Compound & System & Functional & Remark & ΔEf (vs. Rh(s), H2O(g), CH4(g), HF(g), H2(g)) [eV] \\
\hline
Rh(hfac) adsorbed on Rh(100) & hfac: hexafluoroacetylacetonate & optB88-vdW//rev-vdW-DF2 & the same calculation in rev-vdW-DF2 missed its lab check; a bond is so stretched that an adsorbate may be little more than its pieces & 8.39 \\